Computed values

compound	symmetry	functional	average Bader volume of Ti [Å³]	average Bader volume of S [Å³]
Ti5S8	Cm	r2SCAN+rVV10	9.1	23.7